DFT results

According to DFT-r2SCAN, the Nb-Ag compound Nb3Ag4 (#139) has an average volume per atom of 18 A^3/atom.

At the DFT-PBEsol level, the Pt-Ag compound Pt2Ag3 (#139) (same cell size and shape as Pt2Pd3) shows a bulk modulus of 262 GPa.